Calculated properties

1. Ta self-diffusion in bulk bcc Ta: GGA-PBEsol (remark: the same calculation in r2SCAN missed its lab check) formation energy of the Ta vacancy 3.09 eV, formation energy of the Ta self-interstitial 5.14 eV
2. cleavage of the AuCl–PH₃ bond in gas-phase AuCl(PH₃): CCSD(T)//ωB97X-D3(BJ) (remark: not checked against measurements) bond dissociation energy at 0 K 2.40 eV
3. SiFN(CH₃)₂* → N(CH₃)₂* + SiF* over the Si-terminated (011) facet of PtSi (b < a < c): optB88-vdW//rev-vdW-DF2 (remark: the same calculation in rev-vdW-DF2 missed its lab check) activation barrier from the adsorbed reactant 0.56 eV
4. the gas-phase dissociation GaH2(OH2) → GaH2 + H2O: B2GP-PLYP-D3(BJ)//ωB97X-D3(BJ) (remark: not checked against measurements) bond dissociation energy at 0 K 0.37 eV
5. H–I bond scission of HI* to H* + I* over Mo(111): optB88-vdW//rev-vdW-DF2 (remark: the same calculation in rev-vdW-DF2 missed its lab check) activation barrier from the adsorbed reactant 0.11 eV, energy of the transition state relative to the gas-phase reactant -0.65 eV
6. gaseous BH(OH)2, name: dihydroxyborane: binary-encounter-Bethe (BEB) theory on Hartree-Fock orbitals with an ωB97M-V threshold (remark: not checked against measurements) total electron-impact ionization cross section at 15 eV 0.347 Å², total electron-impact ionization cross section at 20 eV 1.29 Å², total electron-impact ionization cross section at 30 eV 3.10 Å², total electron-impact ionization cross section at 50 eV 4.82 Å², total electron-impact ionization cross section at 70 eV 5.41 Å², total electron-impact ionization cross section at 100 eV 5.52 Å²
7. first intermediate in the aqueous cleavage of the B-N bond of B(OH)2-NHBH2 (a cluster model of boron nitride) by HF, 3 further explicit waters, etchant at 1 mol/L, associative path; at this point: adduct: B3LYP-D4/C-PCM B-N distance (bond to the leaving group) 1.519 Å, B-F distance (new bond) 1.474 Å, angle between the new bond and the bond to the leaving group 109 degrees
8. reaction Ta((CH3)3CN)(N(CH3)2)2N* → Ta((CH3)3CN)(N(CH3)2)N* + N(CH3)2* on N-terminated ε-TaN(10-11): harmonic transition-state theory on rev-vdW-DF2 (remark: this method missed its lab check on barriers) log10 of the forward rate constant in s⁻¹ (200 °C) 7.8, log10 of the forward rate constant in s⁻¹ (300 °C) 8.4, log10 of the forward rate constant in s⁻¹ (400 °C) 8.8, log10 of the backward rate constant in s⁻¹ (300 °C, per site at unit coverages) 0.2
9. Si-doped monoclinic (P21/c) HfO₂ with 6.25% of the cation sites substituted, the dopants filling adjacent cation planes in turn, normal to the polar phase's c axis, fully relaxed Hf₃₀Si₂O₆₄ supercell: DFT-LDA mean static permittivity (at fixed strain) 17.7, lowest principal static permittivity (at fixed strain) 14.8, middle principal static permittivity (at fixed strain) 17.8, highest principal static permittivity (at fixed strain) 20.6
10. gaseous GeMe2(NHtBu), name: (tert-butylamido)dimethylgermanium: ωB97M-V//ωB97X-D3(BJ) (remark: not checked against measurements) adiabatic ionization energy 5.66 eV
11. gas-phase abstraction pathway from MoO₂I₂ + CH₃ to MoO₂I + CH₃I: ωB97M-V//ωB97X-D3(BJ) (remark: this method missed its lab check on transition metals' reaction enthalpies) reaction enthalpy at 298 K 26.5 kJ/mol, Gibbs energy of reaction at 100 °C and 1 bar 17.1 kJ/mol, Gibbs energy of reaction at 200 °C and 1 bar 14.9 kJ/mol, Gibbs energy of reaction at 300 °C and 1 bar 12.9 kJ/mol, Gibbs energy of reaction at 400 °C and 1 bar 11.0 kJ/mol
12. amorphous Al₂O₃ with 7.2 OH per 100 Å² of surface, reaction O-H* + AlMe2(OiPr) → O-AlMe(OiPr)* + CH4 (AlMe2(OiPr) = isopropoxodimethylaluminium) at a full inhibitor layer of acetic acid (bound by AcOH + OH* → C2H3O2* + H2O; 5.4 per nm²), less one molecule per cell,, 1.11 nm² slab cell, gas phase at 10 Pa: transition-state theory on HSE06-D3(BJ)//r2SCAN+rVV10 (remark: not checked against measurements; one patch of a glass that a learned potential made; the reference layer relaxed to a lower form; the slab has a lower form; with estimated vibrations) Arrhenius activation energy of the reaction from the adsorbed state (250 °C) 1.59 eV, log10 of the rate constant of the reaction from the adsorbed state in s⁻¹ (250 °C) -1.8, log10 of the reverse rate constant in s⁻¹ (250 °C) 7.5, log10 of the reaction probability per collision (250 °C) -8.1